* tetragonal RaSrTi2O6 (radium strontium titanium oxide) [P4/mmm], (100)-oriented surface: r²SCAN surface formation energy 1.11 J m⁻²
* monoclinic ordered Bi2Te2.5S0.5 [Cm], (40-1)-oriented surface: r2SCAN+rVV10 surface formation energy 0.33 J m⁻²
* monoclinic Tl3ScSe3 (thallium scandium selenide) [P2_1/m], (201)-oriented surface: r2SCAN+rVV10 surface formation energy 0.27 J m⁻²
* ZnGa2GeN4 [Pmn21], (010) surface: r2SCAN+rVV10 surface formation energy 2.04 J m⁻²
* trigonal Cu2Al3 intermetallic [P-3m1], (11-20)-oriented surface: r²SCAN surface formation energy 1.08 J m⁻²
* orthorhombic Sc5MgIn2 intermetallic [Amm2], (011)-oriented surface: r²SCAN surface formation energy 1.20 J m⁻²
* tetragonal W2B (tungsten boride) [I4/mcm], (211)-oriented surface: r²SCAN surface formation energy 3.28 J m⁻²
* AgZnGaTe3 [C2221], (100) surface: r2SCAN+rVV10 surface formation energy 0.46 J m⁻²